DFT results

The (110) surface plane of cubic RhRuNbSc (F-43m) (11.2 Å thick film) was studied in r2SCAN, where its surface energy γ equals 1.8 J/m2.
Within v2-sregTM, the (100) surface plane of orthorhombic Al2AgSrSi (Imm2) (4.2 Å thick film) is found to have a near-Fermi-level density of states (DOS, window half-width ≈ 0.2 eV) of 0.458 states/eV per atom.
Within r2SCAN, the (100) surface of HfTiB4 (I-4m2) (8.0 Å film) is found to have a surface energy γ of 3.8 J/m2.
Within PBEsol, the (110) surface plane of orthorhombic Sn3CuAu2 (Cmcm) (8.3 Å thick film) is found to have a surface energy γ of 0.8 J/m2.
Lu substituting for Sc in SrSc2O4 (Cmcm) (1 in 12) was studied in HSE06, where its lattice constant a equals 3.188 angstrom, its length of lattice vector b equals 10.48 angstrom, its c lattice constant equals 10.62 angstrom, its average bond length at the dopant site (6 nearest neighbors) equals 2.224 angstrom and its atomic volume change ΔΩ/Ω_0 equals 1.118 %.
Within mBEEF, the (11-20) surface plane of rhombohedral ZnLi4N2 (R-3m) (9.0 Å thick film) is found to have an electron affinity (EA) of 2.5 eV.
Within r2SCAN, the (010) surface of Pt3Ni4 (Immm) (7.1 Å film) is found to have a surface energy γ of 2.3 J/m2.
Within PBEsol, Sr substituting for La in LaAuPb (Cmc21) (1 in 8) is found to have a substitution energy of 0.4 eV.
Within r2SCAN, a neutral indium-on-silver antisite in tetragonal In5AgCa2 (I4/mmm) (periodic cell with 32 atoms) is found to have an average outward breathing displacement of the defect's nearest neighbours of 0.059 angstrom and a greatest distance moved by any host atom of 0.095 angstrom.
Within PBEsol, the (001) surface plane of monoclinic GaBi3O6 (P2_1/c) (12.2 Å thick film) is found to have a computed E_g of 2.0 eV.
Within r2SCAN, rhombohedral Cs4La4Se3STe4 (R3m) is found to have a formation energy per atom of -1.9 eV atom⁻¹.
Within LAK, rhombohedral GeSb2Se4 (R3m) (remark: doubtful: it includes the strain energy of another functional's geometry) is found to have a formation energy per atom of -0.1 eV atom⁻¹.
A neutral molybdenum-site vacancy (next to 4 Mo and 4 Ta) in rhombohedral Mo3Ta2 (R-3m) (in the tantalum-rich limit, using a cell of 35 atoms) was studied in r2SCAN+SOC (remark: doubtful: it includes the strain energy of another functional's geometry), where its E_form equals 4.0 eV.
Within r2SCAN+rVV10, lead substituting for tin in trigonal SnHf2S3Se3 (P3m1) (1 out of 4) is found to have a substitution energy of 1.3 eV.
The (001) surface plane of monoclinic Mo8W2Ta (C2/m) (11.9 Å thick film) was studied in r2SCAN, where its near-Fermi-level density of states (DOS, window half-width ≈ 0.2 eV) equals 0.626 states/eV per atom.
The (110) surface of SrCO3 (Ama2) (8.0 Å film) was studied in r2SCAN, where its surface energy γ equals 0.5 J/m2.